{"compound": "silver chromium sulfide AgCrS2", "space_group": "R3m", "system": "pair of Ag_Cr and Cr_Ag antisite defects, charge: 0", "method": "r2SCAN", "remark": "ends as another defect, in which an exchanged atom lies far from the site that it was given", "formation energy of a pair of neighbouring anti-site defects [eV]": 2.64}
{"compound": "CaSi2O5", "space_group": "P-1", "system": "Ca and Si on each other's sites, charge: 0", "method": "r2SCAN", "formation energy of a pair of neighbouring anti-site defects [eV]": 5.31}
{"compound": "Zr-Au compound Zr2Au", "space_group": "I4/mmm", "system": "pair of Au_Zr and Zr_Au antisite defects, charge: 0", "method": "r2SCAN", "formation energy of a pair of neighbouring anti-site defects [eV]": 2.11}
{"compound": "tin oxide Sn3O4", "space_group": "P2_1/c", "system": "pair of O_Sn and Sn_O antisite defects, charge: 0", "method": "r²SCAN+rVV10", "remark": "ends as another defect, in which an exchanged atom lies far from the site that it was given", "formation energy of a pair of neighbouring anti-site defects [eV]": 9.61}